Relaxed structures from a DFT study of Ru(CO)3 adsorbed on Al/Ru-terminated RuAl(110)

They can include metastable forms and reference structures, such as a clean host or a free molecule. Learned potentials proposed many of the starting structures, and made any amorphous part.

A slab (Al32C3O3Ru33), relaxed in rev-vdW-DF2 with the first 32 atoms held:
71
Lattice="10.3674 0 0 -3.4558 9.7744 0 0 0 22.5" pbc="T T F"
Ru 0.864 1.222 6
Al 3.456 1.222 6
Ru 6.048 1.222 6
Al 8.639 1.222 6
Al 0 3.665 6
Ru 2.592 3.665 6
Al 5.184 3.665 6
Ru 7.776 3.665 6
Ru -0.864 6.109 6
Al 1.728 6.109 6
Ru 4.32 6.109 6
Al 6.912 6.109 6
Al -1.728 8.553 6
Ru 0.864 8.553 6
Al 3.456 8.553 6
Ru 6.048 8.553 6
Al 0 0 8.116
Ru 2.592 0 8.116
Al 5.184 0 8.116
Ru 7.776 0 8.116
Ru -0.864 2.444 8.116
Al 1.728 2.444 8.116
Ru 4.32 2.444 8.116
Al 6.912 2.444 8.116
Al -1.728 4.887 8.116
Ru 0.864 4.887 8.116
Al 3.456 4.887 8.116
Ru 6.048 4.887 8.116
Ru -2.592 7.331 8.116
Al 0 7.331 8.116
Ru 2.592 7.331 8.116
Al 5.184 7.331 8.116
Ru 0.86 1.217 10.213
Al 3.46 1.228 10.246
Ru 6.036 1.226 10.217
Al 8.632 1.225 10.214
Al 5.179 3.647 10.215
Al -0.001 3.659 10.227
Ru 2.576 3.657 10.183
Ru 7.767 3.683 10.224
Ru -0.856 6.093 10.226
Ru 4.331 6.116 10.206
Al 6.93 6.125 10.224
Al -1.72 8.556 10.176
Ru 0.869 8.551 10.215
Al 3.445 8.57 10.206
Ru 6.044 8.556 10.206
Al 1.717 6.115 10.252
Al 3.429 4.844 12.162
Ru 7.721 0.013 12.309
Ru -0.83 2.412 12.3
Al 1.758 2.431 12.336
Al 6.974 2.431 12.309
Al -1.672 4.834 12.328
Al -0.016 7.347 12.313
Al 5.133 7.426 12.274
Ru -0.93 9.73 12.287
Ru 4.367 2.478 12.41
Ru 0.862 4.886 12.406
Ru 2.549 7.304 12.432
Ru 7.76 7.284 12.415
Al 6.866 9.748 12.357
Al 1.678 9.758 12.362
Ru 6.096 4.862 12.455
C 6.746 6.322 13.803
C 4.794 4.111 13.876
C 2.315 5.995 13.928
Ru 4.31 6.057 14.2
O 1.4 5.392 14.521
O 4.608 3.176 14.657
O 6.383 6.399 14.98

A slab (Al32C3O3Ru33), relaxed in rev-vdW-DF2 with the first 32 atoms held:
71
Lattice="10.3674 0 0 -3.4558 9.7744 0 0 0 22.5" pbc="T T F"
Ru 0.864 1.222 6
Al 3.456 1.222 6
Ru 6.048 1.222 6
Al 8.639 1.222 6
Al 0 3.665 6
Ru 2.592 3.665 6
Al 5.184 3.665 6
Ru 7.776 3.665 6
Ru -0.864 6.109 6
Al 1.728 6.109 6
Ru 4.32 6.109 6
Al 6.912 6.109 6
Al -1.728 8.553 6
Ru 0.864 8.553 6
Al 3.456 8.553 6
Ru 6.048 8.553 6
Al 0 0 8.116
Ru 2.592 0 8.116
Al 5.184 0 8.116
Ru 7.776 0 8.116
Ru -0.864 2.444 8.116
Al 1.728 2.444 8.116
Ru 4.32 2.444 8.116
Al 6.912 2.444 8.116
Al -1.728 4.887 8.116
Ru 0.864 4.887 8.116
Al 3.456 4.887 8.116
Ru 6.048 4.887 8.116
Ru -2.592 7.331 8.116
Al 0 7.331 8.116
Ru 2.592 7.331 8.116
Al 5.184 7.331 8.116
Ru 0.87 1.218 10.214
Al 3.452 1.221 10.216
Ru 6.042 1.223 10.216
Al 8.639 1.22 10.212
Al -0.005 3.656 10.18
Ru 2.598 3.665 10.213
Al 5.195 3.656 10.208
Ru 7.771 3.664 10.207
Ru -0.874 6.122 10.219
Al 1.713 6.1 10.226
Ru 4.311 6.106 10.214
Ru 0.873 8.545 10.219
Al -1.725 8.554 10.227
Al 3.462 8.576 10.218
Ru 6.068 8.554 10.191
Al 6.92 6.093 10.255
Al 5.209 7.386 12.185
Ru 2.558 0.028 12.301
Al 5.125 0.008 12.308
Ru -0.823 2.441 12.282
Ru 4.376 2.417 12.307
Al -1.697 4.842 12.313
Al 3.518 4.784 12.302
Al -0.052 7.38 12.318
Al 1.756 2.471 12.362
Al 6.958 2.456 12.352
Ru 0.885 4.937 12.399
Ru 6.093 4.889 12.424
Ru -2.579 7.305 12.402
Ru 2.544 7.357 12.429
Ru 4.275 9.731 12.42
Al 6.892 9.766 12.351
C 1.91 5.9 13.784
C 6.295 6.277 13.893
C 3.834 8.276 13.856
Ru 4.34 6.198 14.178
O 7.254 6.816 14.49
O 2.266 5.845 14.961
O 3.825 8.5 15.055

A slab (Al32C3O3Ru33), relaxed in rev-vdW-DF2 with the first 32 atoms held:
71
Lattice="10.3674 0 0 -3.4558 9.7744 0 0 0 22.5" pbc="T T F"
Ru 0.864 1.222 6
Al 3.456 1.222 6
Ru 6.048 1.222 6
Al 8.639 1.222 6
Al 0 3.665 6
Ru 2.592 3.665 6
Al 5.184 3.665 6
Ru 7.776 3.665 6
Ru -0.864 6.109 6
Al 1.728 6.109 6
Ru 4.32 6.109 6
Al 6.912 6.109 6
Al -1.728 8.553 6
Ru 0.864 8.553 6
Al 3.456 8.553 6
Ru 6.048 8.553 6
Al 0 0 8.116
Ru 2.592 0 8.116
Al 5.184 0 8.116
Ru 7.776 0 8.116
Ru -0.864 2.444 8.116
Al 1.728 2.444 8.116
Ru 4.32 2.444 8.116
Al 6.912 2.444 8.116
Al -1.728 4.887 8.116
Ru 0.864 4.887 8.116
Al 3.456 4.887 8.116
Ru 6.048 4.887 8.116
Ru -2.592 7.331 8.116
Al 0 7.331 8.116
Ru 2.592 7.331 8.116
Al 5.184 7.331 8.116
Ru 0.855 1.227 10.231
Al 3.441 1.217 10.222
Ru 6.051 1.236 10.192
Al 8.631 1.195 10.222
Al 0.018 3.68 10.215
Ru 2.61 3.658 10.211
Al 5.2 3.686 10.201
Ru 7.794 3.652 10.209
Ru -0.88 6.113 10.205
Al 1.716 6.091 10.21
Ru 4.301 6.122 10.209
Al 6.901 6.096 10.204
Ru 0.863 8.544 10.226
Al -1.725 8.567 10.231
Ru 6.05 8.553 10.212
Al 3.461 8.563 10.26
Al 5.13 0.113 12.222
Al 1.713 2.445 12.348
Al 6.904 2.436 12.338
Ru 9.477 2.447 12.272
Ru 4.319 2.533 12.274
Al -1.711 4.883 12.338
Ru 0.895 4.873 12.31
Al 3.46 4.944 12.34
Ru 6.064 4.879 12.303
Al -0.044 7.286 12.324
Al 5.184 7.307 12.298
Ru 7.735 7.308 12.283
Ru 2.597 7.37 12.419
Ru 4.314 9.772 12.415
Al 6.902 9.767 12.356
Ru 2.584 0.037 12.52
C 2.79 8.644 13.966
Ru 0.847 8.419 14.318
C 2.628 0.206 14.39
O 3.715 9.231 14.542
C 1.298 7.039 15.505
O 2.639 0.352 15.563
O 1.543 6.152 16.207

A slab (Al32C3O3Ru33), relaxed in rev-vdW-DF2 with the first 32 atoms held:
71
Lattice="10.3674 0 0 -3.4558 9.7744 0 0 0 22.5" pbc="T T F"
Ru 0.864 1.222 6
Al 3.456 1.222 6
Ru 6.048 1.222 6
Al 8.639 1.222 6
Al 0 3.665 6
Ru 2.592 3.665 6
Al 5.184 3.665 6
Ru 7.776 3.665 6
Ru -0.864 6.109 6
Al 1.728 6.109 6
Ru 4.32 6.109 6
Al 6.912 6.109 6
Al -1.728 8.553 6
Ru 0.864 8.553 6
Al 3.456 8.553 6
Ru 6.048 8.553 6
Al 0 0 8.116
Ru 2.592 0 8.116
Al 5.184 0 8.116
Ru 7.776 0 8.116
Ru -0.864 2.444 8.116
Al 1.728 2.444 8.116
Ru 4.32 2.444 8.116
Al 6.912 2.444 8.116
Al -1.728 4.887 8.116
Ru 0.864 4.887 8.116
Al 3.456 4.887 8.116
Ru 6.048 4.887 8.116
Ru -2.592 7.331 8.116
Al 0 7.331 8.116
Ru 2.592 7.331 8.116
Al 5.184 7.331 8.116
Ru 0.876 1.222 10.196
Al 3.467 1.223 10.238
Ru 6.039 1.231 10.234
Al 8.627 1.245 10.234
Al -0.024 3.671 10.225
Ru 2.594 3.664 10.191
Ru 7.756 3.674 10.204
Ru -0.876 6.115 10.208
Al 1.725 6.112 10.205
Ru 4.319 6.112 10.212
Al 6.912 6.119 10.239
Al -1.723 8.542 10.228
Ru 6.045 8.541 10.191
Ru 0.853 8.562 10.219
Al 3.444 8.558 10.198
Al 5.167 3.662 10.252
Al 1.68 2.529 12.248
Al 6.868 9.752 12.172
Al 6.895 2.481 12.324
Ru 0.863 4.913 12.294
Al 3.467 4.86 12.337
Ru 6.048 4.911 12.3
Al 8.642 4.858 12.327
Al 0.076 7.308 12.301
Ru 2.641 7.302 12.285
Al 1.78 9.721 12.333
Ru 7.79 0.061 12.447
Ru 4.277 2.389 12.415
Ru -0.83 2.452 12.355
Ru -2.536 7.345 12.401
Al 5.209 7.365 12.355
Ru -0.784 9.715 12.494
C -2.154 8.912 13.848
C 2.861 1.473 13.89
C 8.61 0.473 14.055
Ru 0.906 1.093 14.194
O 3.736 1.984 14.604
O -2.321 7.974 14.638
O 9.232 0.771 15.048

A slab (Al32C3O3Ru33), relaxed in rev-vdW-DF2 with the first 32 atoms held:
71
Lattice="10.3674 0 0 -3.4558 9.7744 0 0 0 22.5" pbc="T T F"
Ru 0.864 1.222 6
Al 3.456 1.222 6
Ru 6.048 1.222 6
Al 8.639 1.222 6
Al 0 3.665 6
Ru 2.592 3.665 6
Al 5.184 3.665 6
Ru 7.776 3.665 6
Ru -0.864 6.109 6
Al 1.728 6.109 6
Ru 4.32 6.109 6
Al 6.912 6.109 6
Al -1.728 8.553 6
Ru 0.864 8.553 6
Al 3.456 8.553 6
Ru 6.048 8.553 6
Al 0 0 8.116
Ru 2.592 0 8.116
Al 5.184 0 8.116
Ru 7.776 0 8.116
Ru -0.864 2.444 8.116
Al 1.728 2.444 8.116
Ru 4.32 2.444 8.116
Al 6.912 2.444 8.116
Al -1.728 4.887 8.116
Ru 0.864 4.887 8.116
Al 3.456 4.887 8.116
Ru 6.048 4.887 8.116
Ru -2.592 7.331 8.116
Al 0 7.331 8.116
Ru 2.592 7.331 8.116
Al 5.184 7.331 8.116
Ru 0.872 1.223 10.229
Al 3.472 1.22 10.203
Ru 6.047 1.221 10.206
Al 8.624 1.22 10.191
Ru 2.595 3.668 10.207
Al 5.187 3.658 10.22
Ru 7.776 3.677 10.214
Ru -0.878 6.105 10.217
Al 1.732 6.116 10.174
Ru 4.327 6.101 10.213
Al 6.912 6.126 10.23
Al 3.448 8.543 10.217
Ru 6.049 8.546 10.2
Ru 0.85 8.557 10.204
Al -0.001 3.668 10.252
Al -1.73 8.548 10.257
Ru 7.722 0.029 12.292
Al 10.239 0.038 12.264
Ru 4.394 2.379 12.306
Al 1.865 2.452 12.28
Al 6.94 2.482 12.344
Al 3.478 4.836 12.349
Ru 6.033 4.911 12.297
Al 8.594 4.938 12.32
Ru 2.572 7.247 12.286
Al 0.011 7.323 12.302
Al 5.159 7.36 12.348
Al 1.716 9.695 12.337
Ru -0.842 2.469 12.402
Ru 0.852 4.89 12.411
Ru -2.597 7.36 12.411
Ru -0.871 9.733 12.408
C 0.232 3.527 13.742
C -2.06 9.158 13.943
Ru 1.047 1.309 14.305
O -2.292 8.08 14.514
O 0.343 3.307 14.959
C 2.451 1.223 15.561
O 3.366 1.163 16.264

A slab (Al32C3O3Ru33), relaxed in rev-vdW-DF2 with the first 32 atoms held:
71
Lattice="10.3674 0 0 -3.4558 9.7744 0 0 0 22.5" pbc="T T F"
Ru 0.864 1.222 6
Al 3.456 1.222 6
Ru 6.048 1.222 6
Al 8.639 1.222 6
Al 0 3.665 6
Ru 2.592 3.665 6
Al 5.184 3.665 6
Ru 7.776 3.665 6
Ru -0.864 6.109 6
Al 1.728 6.109 6
Ru 4.32 6.109 6
Al 6.912 6.109 6
Al -1.728 8.553 6
Ru 0.864 8.553 6
Al 3.456 8.553 6
Ru 6.048 8.553 6
Al 0 0 8.116
Ru 2.592 0 8.116
Al 5.184 0 8.116
Ru 7.776 0 8.116
Ru -0.864 2.444 8.116
Al 1.728 2.444 8.116
Ru 4.32 2.444 8.116
Al 6.912 2.444 8.116
Al -1.728 4.887 8.116
Ru 0.864 4.887 8.116
Al 3.456 4.887 8.116
Ru 6.048 4.887 8.116
Ru -2.592 7.331 8.116
Al 0 7.331 8.116
Ru 2.592 7.331 8.116
Al 5.184 7.331 8.116
Ru 0.875 1.228 10.208
Al 3.466 1.221 10.204
Ru 6.056 1.223 10.21
Al 8.657 1.228 10.217
Al 5.187 3.64 10.23
Al -0.016 3.665 10.175
Ru 2.583 3.657 10.199
Ru 7.759 3.671 10.209
Ru -0.867 6.127 10.22
Ru 4.327 6.102 10.214
Al 6.921 6.111 10.242
Ru 0.856 8.549 10.217
Ru 6.052 8.549 10.2
Al -1.743 8.557 10.25
Al 3.446 8.562 10.201
Al 1.717 6.124 10.25
Al 3.432 4.818 12.189
Al 0.007 0.003 12.34
Ru 7.761 0.023 12.289
Ru 2.616 0.065 12.299
Al 7 2.427 12.308
Ru -0.789 2.483 12.289
Al -1.705 4.87 12.306
Al -0.069 7.391 12.327
Al 5.105 7.418 12.27
Al 1.734 9.754 12.335
Al 1.763 2.471 12.362
Ru 4.378 2.464 12.429
Ru 0.849 4.92 12.415
Ru 2.566 7.316 12.423
Ru 7.731 7.298 12.405
Ru 6.123 4.842 12.455
C 1.939 5.905 13.749
C 4.791 3.882 13.871
C 6.263 6.312 13.914
Ru 4.333 5.94 14.18
O 7.168 6.86 14.559
O 2.315 5.821 14.935
O 4.884 3.69 15.076
